First-principles data

crystal, space group, case, functional, remark, result
(101) surface of α-cristobalite SiO2 with 4.9 Q³ silanols/nm², -, "band of the antisymmetric C-H stretch of CH3 bonded to Si (6 modes per cell) at the reacting site before the step O-SiMe3* + AlCl3 → O-AlCl2* + SiMe3Cl (earlier: SiMe3(NMe2) binds at O-H and loses NMe2 as HNMe2), 1.6 nm² surface cell", r2SCAN+rVV10, such values missed their lab check in r2SCAN+rVV10, harmonic wavenumber (intensity-weighted mean) 3094 cm-1; anharmonic wavenumber (Morse estimate) 2968 cm-1; harmonic wavenumber with D in place of H 2288 cm-1
hafnium oxide, Pca2_1, "substitutional N impurity at the O site, q = +2, 3-coordinate O site, point group C1", PBEsol at r2SCAN's lattice, -, bond length N-O (at the defect) 1.394 Å